Relaxed structures from a DFT study of the reaction SiH2Cl2 → SiH2Cl* + Cl* (dissociative adsorption) on bare Co(0001)

They can include metastable forms and reference structures, such as a clean host or a free molecule. Learned potentials proposed many of the starting structures, and made any amorphous part.

A slab (Cl2Co64H2Si, net moment 114.2 μB), relaxed in r2SCAN+rVV10 with the first 32 atoms held:
69
Lattice="9.8533 0 0 -4.9267 8.5332 0 0 0 25" pbc="T T F"
Co 0 1.422 6
Co 2.463 1.422 6
Co 4.927 1.422 6
Co 7.39 1.422 6
Co -1.232 3.555 6
Co 1.232 3.555 6
Co 3.695 3.555 6
Co 6.158 3.555 6
Co -2.463 5.689 6
Co 0 5.689 6
Co 2.463 5.689 6
Co 4.927 5.689 6
Co -3.695 7.822 6
Co -1.232 7.822 6
Co 1.232 7.822 6
Co 3.695 7.822 6
Co 1.232 0.711 8.001
Co 3.695 0.711 8.001
Co 6.158 0.711 8.001
Co 8.622 0.711 8.001
Co 0 2.844 8.001
Co 2.463 2.844 8.001
Co 4.927 2.844 8.001
Co 7.39 2.844 8.001
Co -1.232 4.978 8.001
Co 1.232 4.978 8.001
Co 3.695 4.978 8.001
Co 6.158 4.978 8.001
Co -2.463 7.111 8.001
Co 0 7.111 8.001
Co 2.463 7.111 8.001
Co 4.927 7.111 8.001
Co -0.002 1.424 10.057
Co 2.46 1.42 10.062
Co 4.919 1.422 10.067
Co 7.383 1.425 10.053
Co -1.236 3.556 10.064
Co 1.228 3.555 10.059
Co 3.694 3.557 10.051
Co 6.153 3.562 10.062
Co -2.466 5.692 10.052
Co -0.007 5.691 10.063
Co 2.462 5.689 10.051
Co 4.933 5.706 10.084
Co -3.696 7.829 10.118
Co -1.242 7.827 10.065
Co 1.227 7.822 10.053
Co 3.705 7.818 10.072
Co 3.691 0.696 11.995
Co 6.148 0.708 11.979
Co 8.603 0.716 11.964
Co 4.924 2.843 11.978
Co 7.384 2.833 11.98
Co -0.003 2.867 11.986
Co 2.474 2.868 11.976
Co -1.219 4.968 12.005
Co 1.227 4.982 11.97
Co 3.694 4.972 11.966
Co 6.167 4.96 12.003
Co 0.007 7.111 11.983
Co 2.449 7.107 11.969
Co 1.214 0.793 12.054
Co -2.433 7.086 12.074
Co 4.895 7.102 12.08
H -2.411 5.736 13.048
H 0.899 1.173 13.556
Si -3.168 8.2 13.855
Cl 5.022 7.18 14.716
Cl 2.89 0.212 15.48

A slab (Cl2Co64H2Si, net moment 114.4 μB), relaxed in r2SCAN+rVV10 with the first 32 atoms held:
69
Lattice="9.8533 0 0 -4.9267 8.5332 0 0 0 25" pbc="T T F"
Co 0 1.422 6
Co 2.463 1.422 6
Co 4.927 1.422 6
Co 7.39 1.422 6
Co -1.232 3.555 6
Co 1.232 3.555 6
Co 3.695 3.555 6
Co 6.158 3.555 6
Co -2.463 5.689 6
Co 0 5.689 6
Co 2.463 5.689 6
Co 4.927 5.689 6
Co -3.695 7.822 6
Co -1.232 7.822 6
Co 1.232 7.822 6
Co 3.695 7.822 6
Co 1.232 0.711 8.001
Co 3.695 0.711 8.001
Co 6.158 0.711 8.001
Co 8.622 0.711 8.001
Co 0 2.844 8.001
Co 2.463 2.844 8.001
Co 4.927 2.844 8.001
Co 7.39 2.844 8.001
Co -1.232 4.978 8.001
Co 1.232 4.978 8.001
Co 3.695 4.978 8.001
Co 6.158 4.978 8.001
Co -2.463 7.111 8.001
Co 0 7.111 8.001
Co 2.463 7.111 8.001
Co 4.927 7.111 8.001
Co 6.156 3.556 10.048
Co 1.23 7.825 10.05
Co 0.002 1.424 10.064
Co 2.457 1.423 10.064
Co 4.921 1.42 10.053
Co 7.392 1.42 10.052
Co -1.233 3.559 10.058
Co 1.23 3.557 10.06
Co 3.692 3.557 10.058
Co -2.467 5.702 10.079
Co 0 5.69 10.052
Co 2.459 5.69 10.051
Co 4.925 5.703 10.076
Co -3.697 7.826 10.117
Co -1.247 7.823 10.071
Co 3.707 7.822 10.071
Co 3.698 0.723 11.968
Co 6.157 0.721 11.974
Co 8.617 0.723 11.969
Co -0.005 2.85 12.002
Co 4.919 2.839 11.974
Co 7.394 2.839 11.971
Co 2.466 2.851 12.003
Co -1.219 4.963 11.97
Co 1.232 4.98 11.97
Co 3.681 4.961 11.966
Co 6.152 4.951 11.961
Co 0.013 7.113 11.962
Co 2.448 7.113 11.963
Co 1.233 0.725 12.094
Co -2.429 7.093 12.084
Co 4.892 7.093 12.085
H 1.225 2.125 13.002
Si -3.666 8.094 14.015
Cl -2.027 6.745 14.537
Cl 4.505 6.841 14.576
H 1.315 0.427 15.214

A slab (Cl2Co64H2Si, net moment 114.2 μB), relaxed in r2SCAN+rVV10 with the first 32 atoms held:
69
Lattice="9.8533 0 0 -4.9267 8.5332 0 0 0 25" pbc="T T F"
Co 0 1.422 6
Co 2.463 1.422 6
Co 4.927 1.422 6
Co 7.39 1.422 6
Co -1.232 3.555 6
Co 1.232 3.555 6
Co 3.695 3.555 6
Co 6.158 3.555 6
Co -2.463 5.689 6
Co 0 5.689 6
Co 2.463 5.689 6
Co 4.927 5.689 6
Co -3.695 7.822 6
Co -1.232 7.822 6
Co 1.232 7.822 6
Co 3.695 7.822 6
Co 1.232 0.711 8.001
Co 3.695 0.711 8.001
Co 6.158 0.711 8.001
Co 8.622 0.711 8.001
Co 0 2.844 8.001
Co 2.463 2.844 8.001
Co 4.927 2.844 8.001
Co 7.39 2.844 8.001
Co -1.232 4.978 8.001
Co 1.232 4.978 8.001
Co 3.695 4.978 8.001
Co 6.158 4.978 8.001
Co -2.463 7.111 8.001
Co 0 7.111 8.001
Co 2.463 7.111 8.001
Co 4.927 7.111 8.001
Co -0.003 1.422 10.051
Co 2.46 1.423 10.051
Co 4.924 1.427 10.054
Co 7.387 1.428 10.067
Co -1.24 3.557 10.058
Co 1.228 3.559 10.061
Co 3.695 3.561 10.063
Co 6.161 3.562 10.067
Co -2.466 5.687 10.115
Co 0 5.692 10.053
Co 2.459 5.69 10.068
Co 4.924 5.689 10.054
Co -3.69 7.807 10.083
Co -1.246 7.814 10.073
Co 1.231 7.826 10.055
Co 3.696 7.823 10.062
Co 1.225 0.714 11.967
Co 3.696 0.724 11.97
Co 6.156 0.72 11.98
Co 8.618 0.714 11.977
Co 0.011 2.822 11.975
Co 2.466 2.845 11.971
Co 4.92 2.838 11.986
Co 7.377 2.856 11.996
Co -1.154 4.95 12.038
Co 1.247 4.968 11.998
Co 3.679 4.969 12.009
Co 0.01 7.124 11.968
Co 2.453 7.12 11.98
Co 4.905 7.111 12.002
Co 6.121 4.963 12.079
Co -2.458 7.14 12.079
H 4.939 5.616 13.052
H -0.55 5.091 13.472
Si -2.372 5.036 13.841
Cl -2.416 6.982 14.716
Cl 7.471 3.782 15.468

A slab (Cl2Co64H2Si, net moment 114.4 μB), relaxed in r2SCAN+rVV10 with the first 32 atoms held:
69
Lattice="9.8533 0 0 -4.9267 8.5332 0 0 0 25" pbc="T T F"
Co 0 1.422 6
Co 2.463 1.422 6
Co 4.927 1.422 6
Co 7.39 1.422 6
Co -1.232 3.556 6
Co 1.232 3.556 6
Co 3.695 3.556 6
Co 6.158 3.556 6
Co -2.463 5.689 6
Co 0 5.689 6
Co 2.463 5.689 6
Co 4.927 5.689 6
Co -3.695 7.822 6
Co -1.232 7.822 6
Co 1.232 7.822 6
Co 3.695 7.822 6
Co 1.232 0.711 8.001
Co 3.695 0.711 8.001
Co 6.158 0.711 8.001
Co 8.622 0.711 8.001
Co 0 2.844 8.001
Co 2.463 2.844 8.001
Co 4.927 2.844 8.001
Co 7.39 2.844 8.001
Co -1.232 4.978 8.001
Co 1.232 4.978 8.001
Co 3.695 4.978 8.001
Co 6.158 4.978 8.001
Co -2.463 7.111 8.001
Co 0 7.111 8.001
Co 2.463 7.111 8.001
Co 4.927 7.111 8.001
Co 6.155 3.556 10.048
Co 1.229 7.825 10.05
Co 0 1.425 10.063
Co 2.456 1.423 10.064
Co 4.919 1.42 10.053
Co 7.39 1.421 10.052
Co -1.235 3.559 10.057
Co 1.229 3.557 10.059
Co 3.691 3.557 10.057
Co -2.468 5.702 10.077
Co 0 5.69 10.051
Co 2.459 5.69 10.051
Co 4.925 5.702 10.077
Co -3.698 7.826 10.118
Co -1.248 7.823 10.072
Co 3.706 7.822 10.071
Co 3.696 0.724 11.969
Co 6.156 0.721 11.974
Co 8.617 0.723 11.967
Co 4.919 2.839 11.973
Co 7.394 2.84 11.971
Co -0.005 2.85 12.001
Co 2.466 2.851 12.003
Co -1.22 4.962 11.966
Co 1.232 4.98 11.968
Co 3.68 4.961 11.969
Co 6.156 4.952 11.96
Co 0.013 7.113 11.962
Co 2.448 7.113 11.963
Co 1.23 0.725 12.094
Co -2.431 7.093 12.083
Co 4.89 7.093 12.086
H 1.23 2.128 12.999
Si -3.695 8.098 14.017
Cl -2.042 6.784 14.554
Cl 4.494 6.806 14.562
H 1.243 0.433 15.215

A slab (Cl2Co64H2Si, net moment 114.3 μB), relaxed in r2SCAN+rVV10 with the first 32 atoms held:
69
Lattice="9.8533 0 0 -4.9267 8.5332 0 0 0 25" pbc="T T F"
Co 0 1.422 6
Co 2.463 1.422 6
Co 4.927 1.422 6
Co 7.39 1.422 6
Co -1.232 3.555 6
Co 1.232 3.555 6
Co 3.695 3.555 6
Co 6.158 3.555 6
Co -2.463 5.689 6
Co 0 5.689 6
Co 2.463 5.689 6
Co 4.927 5.689 6
Co -3.695 7.822 6
Co -1.232 7.822 6
Co 1.232 7.822 6
Co 3.695 7.822 6
Co 1.232 0.711 8.001
Co 3.695 0.711 8.001
Co 6.158 0.711 8.001
Co 8.622 0.711 8.001
Co 0 2.844 8.001
Co 2.463 2.844 8.001
Co 4.927 2.844 8.001
Co 7.39 2.844 8.001
Co -1.232 4.978 8.001
Co 1.232 4.978 8.001
Co 3.695 4.978 8.001
Co 6.158 4.978 8.001
Co -2.463 7.111 8.001
Co 0 7.111 8.001
Co 2.463 7.111 8.001
Co 4.927 7.111 8.001
Co 7.387 1.432 10.047
Co 3.695 3.558 10.048
Co 4.931 5.697 10.041
Co 1.237 7.826 10.027
Co 0.004 1.421 10.055
Co 2.458 1.422 10.088
Co 4.911 1.415 10.061
Co -1.241 3.565 10.062
Co 1.227 3.563 10.055
Co 6.159 3.559 10.053
Co -2.451 5.708 10.068
Co -0.004 5.676 10.102
Co 2.452 5.693 10.067
Co -3.693 7.828 10.099
Co -1.245 7.826 10.084
Co 3.69 7.828 10.054
Co -0.009 2.84 11.948
Co 1.208 0.723 12.049
Co 6.147 0.712 11.967
Co 8.608 0.716 11.967
Co 4.93 2.835 11.968
Co 7.368 2.833 11.984
Co 2.482 2.867 11.96
Co 3.72 4.98 11.967
Co 6.145 4.985 11.965
Co 0.045 7.147 11.977
Co 2.448 7.129 11.982
Co 4.89 7.096 11.968
Co 3.702 0.717 12.074
Co -1.299 4.945 12.08
Co 1.304 4.933 12.078
Co -2.457 7.125 12.067
H -1.304 4.665 13.669
H 1.316 4.654 13.677
Si 0.016 5.731 13.718
Cl 2.399 0.076 13.916
Cl -0.01 6.163 15.713

A slab (Cl2Co64H2Si, net moment 113.9 μB), relaxed in r2SCAN+rVV10 with the first 32 atoms held:
69
Lattice="9.8533 0 0 -4.9267 8.5332 0 0 0 25" pbc="T T F"
Co 0 1.422 6
Co 2.463 1.422 6
Co 4.927 1.422 6
Co 7.39 1.422 6
Co -1.232 3.555 6
Co 1.232 3.555 6
Co 3.695 3.555 6
Co 6.158 3.555 6
Co -2.463 5.689 6
Co 0 5.689 6
Co 2.463 5.689 6
Co 4.927 5.689 6
Co -3.695 7.822 6
Co -1.232 7.822 6
Co 1.232 7.822 6
Co 3.695 7.822 6
Co 1.232 0.711 8.001
Co 3.695 0.711 8.001
Co 6.158 0.711 8.001
Co 8.622 0.711 8.001
Co 0 2.844 8.001
Co 2.463 2.844 8.001
Co 4.927 2.844 8.001
Co 7.39 2.844 8.001
Co -1.232 4.978 8.001
Co 1.232 4.978 8.001
Co 3.695 4.978 8.001
Co 6.158 4.978 8.001
Co -2.463 7.111 8.001
Co 0 7.111 8.001
Co 2.463 7.111 8.001
Co 4.927 7.111 8.001
Co -0.004 5.69 10.05
Co -0.003 1.42 10.06
Co 2.459 1.425 10.058
Co 4.927 1.426 10.053
Co 7.391 1.423 10.065
Co -1.236 3.557 10.05
Co 1.23 3.556 10.058
Co 3.692 3.557 10.063
Co 6.157 3.562 10.062
Co -2.477 5.706 10.083
Co 2.465 5.691 10.061
Co 4.923 5.692 10.052
Co -3.701 7.83 10.118
Co -1.248 7.819 10.072
Co 1.231 7.823 10.052
Co 3.7 7.826 10.064
Co 3.71 0.717 11.965
Co 6.165 0.709 11.977
Co 8.623 0.696 11.991
Co 4.926 2.835 11.98
Co 7.388 2.843 11.975
Co -0.013 2.869 11.974
Co 2.463 2.868 11.988
Co -1.234 4.973 11.964
Co 1.234 4.983 11.97
Co 3.679 4.969 12.007
Co 6.146 4.961 12.002
Co 0.011 7.107 11.968
Co 2.454 7.112 11.982
Co 1.246 0.794 12.056
Co -2.435 7.103 12.076
Co 4.896 7.085 12.076
H 4.869 5.738 13.051
H 1.558 1.175 13.557
Si -4.219 8.195 13.856
Cl -2.549 7.184 14.713
Cl 9.429 0.199 15.484

A slab (Cl2Co64H2Si, net moment 114.1 μB), relaxed in r2SCAN+rVV10 with the first 32 atoms held:
69
Lattice="9.8533 0 0 -4.9267 8.5332 0 0 0 25" pbc="T T F"
Co 0 1.422 6
Co 2.463 1.422 6
Co 4.927 1.422 6
Co 7.39 1.422 6
Co -1.232 3.555 6
Co 1.232 3.555 6
Co 3.695 3.555 6
Co 6.158 3.555 6
Co -2.463 5.689 6
Co 0 5.689 6
Co 2.463 5.689 6
Co 4.927 5.689 6
Co -3.695 7.822 6
Co -1.232 7.822 6
Co 1.232 7.822 6
Co 3.695 7.822 6
Co 1.232 0.711 8.001
Co 3.695 0.711 8.001
Co 6.158 0.711 8.001
Co 8.622 0.711 8.001
Co 0 2.844 8.001
Co 2.463 2.844 8.001
Co 4.927 2.844 8.001
Co 7.39 2.844 8.001
Co -1.232 4.978 8.001
Co 1.232 4.978 8.001
Co 3.695 4.978 8.001
Co 6.158 4.978 8.001
Co -2.463 7.111 8.001
Co 0 7.111 8.001
Co 2.463 7.111 8.001
Co 4.927 7.111 8.001
Co -0.006 1.425 10.047
Co 1.219 3.558 10.039
Co 6.156 3.559 10.034
Co 2.457 5.691 10.049
Co 4.92 5.695 10.047
Co 2.46 1.419 10.051
Co 4.918 1.42 10.056
Co 7.388 1.422 10.054
Co -1.246 3.574 10.079
Co 3.69 3.56 10.053
Co -2.47 5.705 10.132
Co -0.029 5.694 10.085
Co -3.687 7.817 10.073
Co -1.235 7.826 10.107
Co 1.222 7.819 10.059
Co 3.699 7.822 10.062
Co 1.213 0.727 11.963
Co 6.178 0.708 11.96
Co 8.629 0.698 11.975
Co 3.69 0.781 12.017
Co -0.001 2.842 11.961
Co 4.902 2.836 11.98
Co 7.38 2.82 11.985
Co 2.453 2.857 11.951
Co 6.095 4.931 12.041
Co 1.235 4.977 11.962
Co 3.675 4.981 11.979
Co 0.047 7.112 12.037
Co 2.48 7.108 11.968
Co 4.945 7.098 11.996
Co -1.218 4.955 12.083
Co -2.492 7.136 12.158
H 6.073 3.624 13.028
Si -3.159 5.848 13.906
Cl -1.074 8.032 13.891
Cl -1.474 4.777 14.71
H 6.05 6.287 15.17

A slab (Cl2Co64H2Si, net moment 114.8 μB), relaxed in r2SCAN+rVV10 with the first 32 atoms held:
69
Lattice="9.8533 0 0 -4.9267 8.5332 0 0 0 25" pbc="T T F"
Co 0 1.422 6
Co 2.463 1.422 6
Co 4.927 1.422 6
Co 7.39 1.422 6
Co -1.232 3.555 6
Co 1.232 3.555 6
Co 3.695 3.555 6
Co 6.158 3.555 6
Co -2.463 5.689 6
Co 0 5.689 6
Co 2.463 5.689 6
Co 4.927 5.689 6
Co -3.695 7.822 6
Co -1.232 7.822 6
Co 1.232 7.822 6
Co 3.695 7.822 6
Co 1.232 0.711 8.001
Co 3.695 0.711 8.001
Co 6.158 0.711 8.001
Co 8.622 0.711 8.001
Co 0 2.844 8.001
Co 2.463 2.844 8.001
Co 4.927 2.844 8.001
Co 7.39 2.844 8.001
Co -1.232 4.978 8.001
Co 1.232 4.978 8.001
Co 3.695 4.978 8.001
Co 6.158 4.978 8.001
Co -2.463 7.111 8.001
Co 0 7.111 8.001
Co 2.463 7.111 8.001
Co 4.927 7.111 8.001
Co 6.163 3.553 10.049
Co 0.001 5.688 10.048
Co 2.463 5.689 10.047
Co 1.234 7.822 10.048
Co 0.005 1.419 10.064
Co 2.465 1.412 10.086
Co 4.917 1.416 10.08
Co 7.392 1.418 10.059
Co 1.23 3.549 10.059
Co -1.227 3.556 10.059
Co 3.692 3.555 10.053
Co -2.463 5.7 10.08
Co 4.926 5.692 10.053
Co -3.685 7.826 10.086
Co -1.249 7.832 10.104
Co 3.699 7.826 10.059
Co 6.178 0.704 11.973
Co 8.625 0.71 12.009
Co 0.003 2.842 12.009
Co 7.388 2.845 11.974
Co 2.466 2.86 11.981
Co 4.929 2.864 11.97
Co -1.216 4.964 11.973
Co 1.241 4.966 11.965
Co 3.689 4.981 11.971
Co 6.142 4.966 11.97
Co 0.032 7.093 11.958
Co 2.478 7.11 11.965
Co 4.914 7.101 11.981
Co 1.232 0.711 12.089
Co 3.727 0.733 12.093
Co -2.467 7.072 12.093
H 0.004 1.42 13.04
Si 2.348 0.064 13.97
Cl 4.328 0.842 14.522
Cl -2.261 6.491 14.518
H 1.618 0.484 15.187

A slab (Cl2Co64H2Si, net moment 114.8 μB), relaxed in r2SCAN+rVV10 with the first 32 atoms held:
69
Lattice="9.8533 0 0 -4.9267 8.5332 0 0 0 25" pbc="T T F"
Co 0 1.422 6
Co 2.463 1.422 6
Co 4.927 1.422 6
Co 7.39 1.422 6
Co -1.232 3.556 6
Co 1.232 3.556 6
Co 3.695 3.556 6
Co 6.158 3.556 6
Co -2.463 5.689 6
Co 0 5.689 6
Co 2.463 5.689 6
Co 4.927 5.689 6
Co -3.695 7.822 6
Co -1.232 7.822 6
Co 1.232 7.822 6
Co 3.695 7.822 6
Co 1.232 0.711 8.001
Co 3.695 0.711 8.001
Co 6.158 0.711 8.001
Co 8.622 0.711 8.001
Co 0 2.844 8.001
Co 2.463 2.844 8.001
Co 4.927 2.844 8.001
Co 7.39 2.844 8.001
Co -1.232 4.978 8.001
Co 1.232 4.978 8.001
Co 3.695 4.978 8.001
Co 6.158 4.978 8.001
Co -2.463 7.111 8.001
Co 0 7.111 8.001
Co 2.463 7.111 8.001
Co 4.927 7.111 8.001
Co 6.163 3.553 10.049
Co 0.001 5.687 10.048
Co 2.464 5.689 10.046
Co 1.234 7.822 10.048
Co 0.005 1.419 10.063
Co 2.465 1.412 10.085
Co 4.918 1.416 10.08
Co 7.392 1.417 10.059
Co 1.23 3.549 10.059
Co -1.226 3.556 10.059
Co 3.692 3.555 10.052
Co -2.463 5.7 10.08
Co 4.926 5.692 10.053
Co -3.685 7.826 10.085
Co -1.249 7.832 10.104
Co 3.7 7.826 10.059
Co 6.178 0.704 11.974
Co 8.625 0.709 12.009
Co 0.004 2.842 12.009
Co 7.389 2.845 11.973
Co 2.466 2.86 11.98
Co 4.929 2.864 11.97
Co -1.216 4.964 11.973
Co 1.241 4.965 11.965
Co 3.69 4.981 11.971
Co 6.143 4.965 11.969
Co 0.032 7.092 11.958
Co 2.479 7.109 11.965
Co 4.915 7.101 11.98
Co 1.232 0.711 12.087
Co 3.727 0.733 12.092
Co -2.466 7.072 12.093
H 0.005 1.419 13.04
Si 2.349 0.07 13.968
Cl 4.334 0.849 14.515
Cl -2.263 6.498 14.52
H 1.626 0.496 15.186
